Computed values

WCuAl10 (R-3) by EAM (force field) → volume 16.5 Å³ per atom
Sn4S5Se3 (Cm), -1.5% biaxial strain in the (001) plane, other dimensions held by DFT (PBE) → energy relative to the unstrained cell 3.367 meV/atom, mean in-plane stress, positive in tension -1.424 GPa
Pt3Zn3Ge2 (No. 6), biaxially strained by -1.6% in the (001) plane by DFT (PBEsol) → lattice constant a 5.358 Å, lattice constant b 3.906 Å, lattice constant c 5.933 Å, density 12.39 g/cm³, mean distance to the nearest neighbour 2.528 Å, shortest distance from Ge to its first shell of neighbours 2.501 Å
fcc Ni, biaxially strained by +0.8% in the (111) plane by EAM (force field) → energy relative to the unstrained cell 1.634 meV/atom, mean in-plane stress, positive in tension 2.931 GPa
Fe7Co (Cmmm), +1.2% shear strain between [010] and [001] by MEAM (force field) → energy relative to the unstrained cell 0.194 meV/atom, shear stress 0.446 GPa
AgCuAl3 (No. 8), uniaxial strain ∥ [100]: +1.6% by DFT-LDA → density of states within about 0.2 eV of the Fermi level 0.316 states/eV per atom, energy relative to the unstrained cell 1.256 meV/atom, uniaxial stress, positive in tension 1.436 GPa
Ti2HfCN2 (No. 139), uniaxial strain ∥ [001]: -3% by MACE-MPA-0 (machine-learned potential) → energy relative to the unstrained cell 17.48 meV/atom, uniaxial stress, positive in tension -18.41 GPa
ZrTa2Nb3N6 (No. 8), uniaxial strain ∥ [001]: +0.75% by PET-MAD-S 1.6 (machine-learned potential) → volume 10.9 Å³ per atom
Ca2BiCl (No. 156), cell parameters taken from Ca2SbCl by DFT (PBEsol) → mean distance to the nearest neighbour 2.857 Å, mean distance from the Bi site to its 6 nearest neighbours 3.081 Å
TaNb3N4 (Pmm2), +3% biaxial strain in the (001) plane by PET-OMat-S (machine-learned potential) → lowest optical phonon at the zone centre (negative if imaginary) 154.9 cm⁻¹
Sc2GaIn3N6 (Cm), -3% biaxial strain in the (100) plane, other dimensions held by DFT (PBEsol) → energy relative to the unstrained cell 32.64 meV/atom, mean in-plane stress, positive in tension -16.16 GPa
PbSnTi2O6 (No. 123) by DFT (PBEsol) → calculated band gap 1.20 eV
BP (No. 216), cell parameters taken from BAs by DFT (PBE) → calculated band gap 1.47 eV; vs expt.: unstrained BP (adamantine, F-43m): band gap 2.0 eV (300 K)
CsSrBr3 (No. 1), 1 GPa by PET-OMat-S (machine-learned potential) → volume 41.6 Å³ per atom
bixbyite Y2O3 by DFT-LDA (remark: doubtful: it includes the strain energy of another functional's geometry) → formation energy -3.98 eV per atom; vs expt.: formation enthalpy -1906.7 kJ/mol
NbSSe, sheet, +0.75% biaxial strain in its plane by PET-OMAD-S (machine-learned potential) (remark: without LO-TO splitting) → highest zone-center phonon 349 cm⁻¹
CrMoO6 (No. 99) by DFT (PBEsol) → volume 13.4 Å³ per atom
wurtzite AlN, +1% biaxial strain in (10-10), no Poisson relaxation by MS2 → electron effective mass 0.28 electron masses
ZrSi5Ge5C (No. 8) by DFT (PBEsol) → formation energy 0.07 eV per atom
LaRu4P12 (Im-3) by DFT (PBE) → volume 15.8 Å³ per atom
ordered Hf0.25Zr0.75O2 (No. 115), uniaxial strain ∥ [001]: -2.4% by DFT (PBE) → energy relative to the unstrained cell 5.866 meV/atom, uniaxial stress, positive in tension -6.968 GPa
CdMgGa4O8 (No. 216), biaxially strained by +1% in the (001) plane by GFN1-xTB (tight binding) → energy relative to the unstrained cell 0.566 meV/atom, mean in-plane stress, positive in tension 0.784 GPa
NiCu2Zn (No. 123) by DFT (PBEsol) → formation energy -0.13 eV per atom
Li2TiWO6 (No. 146), 3 GPa by DFT (PBE) → volume 10.5 Å³ per atom
9R-BaGeO3 (R-3m) by DFT-LDA (remark: doubtful: it includes the strain energy of another functional's geometry) → energy relative to the P63/mmc structure -39.53 meV/atom
MoO3 (No. 33), +1.5% shear, axes [001] and [010] by r2SCAN meta-GGA → electron effective mass 0.49 electron masses
SnZnSe2 (No. 140) by DFT (PBE) → density of states within about 0.4 eV of the Fermi level 0.422 states/eV per atom
ordered Zr0.25Ti0.75O2 (No. 21), uniaxial ε_[001] = +2%, ε⊥ = 0 by DFT (PBE) → electron effective mass 0.70 electron masses
ordered Zr0.75Ti0.25O2 (No. 38) by DFT-LDA (remark: doubtful) → hole mass (harmonic mean over directions) 1.657 m_e
ordered Sn0.5Si0.5O2 (No. 5) by MACE-MPA-0 (machine-learned potential) (remark: without LO-TO splitting) → highest zone-center phonon 1106 cm⁻¹
rhombohedral BiAlO3, uniaxial strain ∥ [0001]: +1.2% by GLLB-SC → electron effective mass 0.43 electron masses
MoReS2Se2, atomically thin sheet by PBEsol+SOC → density of states within about 0.2 eV of the Fermi level 0.472 states/eV per atom